Calculated properties

Q: What does r2SCANh give for rhombohedral Ga16Al15Si2As31 (space group R3m)?
A: The magnetic moment per atom is 0.00 Bohr magnetons per atom.

Task: estimate the r2SCANh result for Ba24SbN7F24 (space group Cm).
Answer: magnetic moment per atom 0.00 Bohr magnetons per atom

Q: What does DFT (PBEsol) give for Zn8Ta7O24(NSO3) (space group Pm)?
A: The magnetic moment per atom is 0.00 Bohr magnetons per atom.

Q: What does r2SCAN meta-GGA give for Mn2Al2Ge (space group P4/nmm)?
A: The magnetic moment per atom is 0.00 Bohr magnetons per atom.

Q: What does r2SCAN meta-GGA give for hexagonal Ti3W2C4N (space group P63mc)?
A: The magnetic moment per atom is 0.00 Bohr magnetons per atom.

Task: estimate the DFT (PBEsol) result for tetragonal CsThIr4Ge4 (space group P4/nmm).
Answer: magnetic moment per atom 0.00 Bohr magnetons per atom

Task: estimate the r2SCAN meta-GGA result for tetragonal TiSiAs (space group P4/nmm).
Answer: magnetic moment per atom 0.00 Bohr magnetons per atom

Task: estimate the r2SCAN+U result for monoclinic CuAl3O6 (space group C2).
Answer: magnetic moment per atom 0.00 Bohr magnetons per atom

Task: estimate the r2SCAN+rVV10 result for orthorhombic CdIn2Sn2Se2S6 (space group Imm2).
Answer: magnetic moment per atom 0.00 Bohr magnetons per atom

Task: estimate the r2SCAN meta-GGA result for Pt5Cu3Zn (space group P-3m1).
Answer: magnetic moment per atom 0.00 Bohr magnetons per atom

Task: estimate the r2SCAN+rVV10 result for monoclinic CsGaSe3 (space group P21/c).
Answer: magnetic moment per atom 0.00 Bohr magnetons per atom

Task: estimate the r2SCAN+D4 result for trigonal Sc6TaTe7I7 (space group P3).
Answer: magnetic moment per atom 0.00 Bohr magnetons per atom

Task: estimate the HSE06 hybrid DFT result for monoclinic MgCd5Sn6As12 (space group C2).
Answer: magnetic moment per atom 0.00 Bohr magnetons per atom

Q: What does r2SCAN meta-GGA give for RbK3Cu12Se8 (space group P-3m1)?
A: The magnetic moment per atom is 0.00 Bohr magnetons per atom.

Task: estimate the r2SCAN meta-GGA result for monoclinic Ti8N11 (space group C2/m).
Answer: magnetic moment per atom 0.00 Bohr magnetons per atom

Task: estimate the r2SCAN+rVV10 result for tetragonal CsLiCdGeP4 (space group I-4).
Answer: magnetic moment per atom 0.00 Bohr magnetons per atom

Q: What does r2SCAN meta-GGA give for tetragonal Ba2ZnHfSnO3 (space group P4/nmm)?
A: The magnetic moment per atom is 0.00 Bohr magnetons per atom.

Q: What does r2SCAN+rVV10 give for orthorhombic Cs2Ta2Te3S3 (space group Amm2)?
A: The magnetic moment per atom is 0.00 Bohr magnetons per atom.

Task: estimate the r2SCAN meta-GGA result for tetragonal Zn3PdO4 (space group P42/mmc).
Answer: magnetic moment per atom 0.00 Bohr magnetons per atom

Q: What does r2SCAN+U give for trigonal HgMnTeO6 (space group P321)?
A: The magnetic moment per atom is 0.33 Bohr magnetons per atom.

Task: estimate the r2SCAN meta-GGA result for orthorhombic ZnGa5HfN7 (space group C222).
Answer: magnetic moment per atom 0.00 Bohr magnetons per atom

Task: estimate the r2SCAN meta-GGA result for trigonal SrBe2WN4 (space group P31c).
Answer: magnetic moment per atom 0.00 Bohr magnetons per atom

Task: estimate the r2SCAN meta-GGA result for monoclinic Sr2ScInO4F2 (space group P21/c).
Answer: magnetic moment per atom 0.00 Bohr magnetons per atom

Q: What does r2SCAN meta-GGA give for Sc2TeS2 (space group Fddd)?
A: The magnetic moment per atom is 0.00 Bohr magnetons per atom.

Q: What does r2SCAN meta-GGA give for monoclinic trivanadium heptaoxide (space group C2) (remark: the magnetic order is undecided)?
A: The magnetic moment per atom is 0.10 Bohr magnetons per atom.

Task: estimate the r2SCAN+rVV10 result for monoclinic GdCu16Cd7InSn7Te24S8 (space group Cm) (remark: the magnetic order is undecided).
Answer: magnetic moment per atom 0.11 Bohr magnetons per atom

Task: estimate the r2SCAN meta-GGA result for trigonal La8Rh7 (space group P-3m1).
Answer: magnetic moment per atom 0.00 Bohr magnetons per atom

Task: estimate the r2SCAN+U+rVV10 result for rhombohedral SrNi4O8 (space group R-3m).
Answer: magnetic moment per atom 0.00 Bohr magnetons per atom

Q: What does r2SCAN+rVV10 give for orthorhombic AlSi7C7N (space group Pmn21)?
A: The magnetic moment per atom is 0.00 Bohr magnetons per atom.

Task: estimate the r2SCAN meta-GGA result for triclinic Sr7Ru12O36(O2)2 (space group P1).
Answer: magnetic moment per atom 0.00 Bohr magnetons per atom

Q: What does HSE06+D3 give for rhombohedral Si4BiAsH4 (space group R3m)?
A: The magnetic moment per atom is 0.00 Bohr magnetons per atom.

Task: estimate the r2SCAN meta-GGA result for BaSrCaH4Br2 (space group P4/nmm).
Answer: magnetic moment per atom 0.00 Bohr magnetons per atom